Al3RhMg3Si2 in No. 189 by PET-OMat-S (machine-learned potential) -> K_0 83 GPa
La3As2Bi in No. 164 by GGA-PBEsol -> K_0 64 GPa
Ga3In3Sc4La2 in No. 139 by GGA-PBEsol -> K_0 69 GPa
Mo2W5Ta in No. 139 by GGA-PBEsol -> K_0 301 GPa
YAgSSe in R-3m by GGA-PBEsol -> K_0 71 GPa
AlCuF6 in No. 148 by SevenNet-0 (machine-learned potential) -> K_0 32 GPa
Sn2Ir2Ba in No. 139 by GGA-PBEsol -> K_0 83 GPa
PdAuAgSn2 in P3m1 by GGA-PBEsol -> K_0 103 GPa
BiCd2SbO6 in No. 148 by HISS -> K_0 164 GPa
GaAl3AsBi3 in No. 156 by MACE-MPA-0 (machine-learned potential) -> K_0 47 GPa
VGeSb in I4mm by PET-OMAD-S (machine-learned potential) -> K_0 114 GPa
MoTi2TaP4 in No. 25 by GGA-PBEsol -> K_0 178 GPa
Au2SrBaSi4P6 in No. 6 by GGA-PBEsol -> K_0 43 GPa
AlRuY in No. 189 by HSE -> K_0 118 GPa
InYSTe in No. 160 by PET-MAD-S 1.6 (machine-learned potential) -> K_0 36 GPa
ScY5Se3S3 in No. 8 by PET-OMat-S (machine-learned potential) -> K_0 82 GPa
BiY4AsO4 in No. 65 by MACE-MPA-0 (machine-learned potential) -> K_0 87 GPa
TlAuScLi in No. 216 by GGA-PBEsol -> K_0 88 GPa
GaInBP3 in No. 8 by GGA-PBEsol -> K_0 94 GPa
RhY2Ge in No. 38 by HSE -> K_0 89 GPa
TiLaP2 in No. 166 by PET-OMAD-S (machine-learned potential) -> K_0 98 GPa
ordered Mg0.2Cd0.8Te in No. 119 by GGA-PBEsol -> K_0 40 GPa
WV3Si2 in No. 42 by PET-OMAD-S (machine-learned potential) -> K_0 206 GPa
AlAuSiSe4 in No. 82 by vdW-DF3-opt1 -> K_0 45 GPa